Calculated properties

crystal; symmetry; case; method; remark; result
HfRhAs; -; (10-10) slab, about 11 Å thick (on the ordered crystal's own axes); TASK; -; density of states within about 0.2 eV of the Fermi energy 0.613 states/eV per atom
BaAuSn (11-20) surface; P6_3/mmc, no. 194; 9.4 Å film; r2SCAN+SOC; -; density of states within about 0.2 eV of the Fermi energy 1.076 states/eV per atom
Ti4MoCo3 (110) surface; P4/mmm, no. 123; 8.5 Å film; r2SCAN; -; density of states within about 0.2 eV of the Fermi energy 0.747 states/eV per atom
V3SiC; Cmcm, no. 63; -; r2SCAN; -; density of states within about 0.2 eV of the Fermi energy 0.582 states/eV per atom
Sn3Te (110) surface; P4/mmm, no. 123; 12.3 Å film; LDA; doubtful; density of states within about 0.2 eV of the Fermi energy 0.489 states/eV per atom
Mg2Pd3Zn4; C2/m; (010) surface, 3.9 Å film; r2SCAN; -; density of states within about 0.2 eV of the Fermi energy 0.380 states/eV per atom
SrRhGa3; I4mm; -; HSEsol; -; density of states within about 0.2 eV of the Fermi energy 0.445 states/eV per atom
TaNiSi; R-3m, no. 166; -; MS-B86bl; -; density of states within about 0.2 eV of the Fermi energy 0.527 states/eV per atom
HfPdCuSi2; I-4m2; (100) surface, 3.8 Å film; HSE06; -; density of states within about 0.2 eV of the Fermi energy 0.311 states/eV per atom
Sc2SbSe (11-20) surface; P-6m2, no. 187; 9.8 Å film; HSE06; -; density of states within about 0.2 eV of the Fermi energy 0.355 states/eV per atom
ThCuAsO; P4/nmm, no. 129; -; PBEsol; -; "density of states within about 0.2 eV of the Fermi energy 0.054 states/eV per atom; Hill shear modulus 72.92 GPa; polycrystalline Young's modulus (Hill) 186.3 GPa; elastic stiffness c11 268.5 GPa; elastic stiffness c12 82.41 GPa; elastic stiffness c13 102.9 GPa"
MgAg3Ga3; -; (10-11) film, about 13 Å thick (on the ordered crystal's own axes); SOGGA; doubtful; density of states within about 0.2 eV of the Fermi energy 0.270 states/eV per atom
Sc2TiAs3 (110) surface; I4/mmm, no. 139; 8.0 Å film; WC; -; density of states within about 0.2 eV of the Fermi energy 0.388 states/eV per atom
triclinic CuWO4 (100) surface; -; 4.6 Å film; AM05; not the ground state; "density of states within about 0.2 eV of the Fermi energy 0.881 states/eV per atom; maximum local spin moment 0.001 μB"
In2GaTe2Se; Imm2, no. 44; -; r2SCAN; -; density of states within about 0.2 eV of the Fermi energy 0.394 states/eV per atom
TiPtSi2 (100) surface; Pmn2_1, no. 31; 4.0 Å film; PBEsol; -; density of states within about 0.2 eV of the Fermi energy 0.554 states/eV per atom
CoTeS; P3m1, no. 156; two-dimensional structure, 2 layers; rVV10; -; density of states within about 0.2 eV of the Fermi energy 0.593 states/eV per atom
AuZn2Ga; P4/mmm; (110) surface, 4.9 Å film; r2SCAN; -; density of states within about 0.2 eV of the Fermi energy 0.285 states/eV per atom
TiV2WN2; Imm2, no. 44; -; PBEsol; -; density of states within about 0.2 eV of the Fermi energy 0.818 states/eV per atom
YNiAl3 (010) surface; Pnma, no. 62; 6.0 Å film; r2SCAN; -; density of states within about 0.2 eV of the Fermi energy 0.611 states/eV per atom
LaSnSe; I4/mmm; -; r2SCAN+SOC; -; density of states within about 0.2 eV of the Fermi energy 0.422 states/eV per atom
Y3PTe2; -; (10-10) slab, about 11 Å thick (on the ordered crystal's own axes), with S for the outermost Te; PBEsol; -; density of states within about 0.2 eV of the Fermi energy 0.602 states/eV per atom
NiCuAl2; P4/mmm, no. 123; -; r2SCAN; -; "density of states within about 0.2 eV of the Fermi energy 0.225 states/eV per atom; average Fermi velocity 9.313 10⁵ m/s"
TaPt (110) surface; P4/mmm, no. 123; 13.8 Å film; HSE06; -; density of states within about 0.2 eV of the Fermi energy 0.578 states/eV per atom
CeFe2P2 (100) surface; I4/mmm, no. 139; 7.6 Å film; r2SCAN; -; density of states within about 0.2 eV of the Fermi energy 1.111 states/eV per atom
SrTiIr (100) surface; P4/nmm, no. 129; 10.7 Å film; r2SCAN; -; density of states within about 0.2 eV of the Fermi energy 0.998 states/eV per atom
Pt2Cu5Ge (100) surface; Pbam, no. 55; 7.9 Å film; r2SCAN; -; density of states within about 0.2 eV of the Fermi energy 0.282 states/eV per atom
La2Cu6P3 (10-10) surface; P-62m, no. 189; 12.4 Å film; LDA; doubtful; density of states within about 0.2 eV of the Fermi energy 0.356 states/eV per atom
ordered Hf1.5Zr0.5BiAs (11-20) surface; P3m1, no. 156; 3.9 Å film; HSE06; -; density of states within about 0.2 eV of the Fermi energy 0.435 states/eV per atom
MgSc5Ni4; P4/mmm, no. 123; -; HSE06; -; density of states within about 0.2 eV of the Fermi energy 0.531 states/eV per atom
PtPd2Al; I4/mcm; (101) surface, 8.9 Å film; HSE06; -; density of states within about 0.2 eV of the Fermi energy 0.389 states/eV per atom
NbCrS5; P2_1/m, no. 11; two-dimensional structure, 1 layer; rVV10; -; "density of states within about 0.2 eV of the Fermi energy 0.344 states/eV per atom; spin polarization near E_F 69.10 %; maximum local spin moment 2.396 μB"